First-principles data

Q: What does PBE linear response, Monte Carlo give for Rh₂FeAl (Fm3̄m) (transition: Curie)?
A: The Curie point from linear-response theory is 583 K.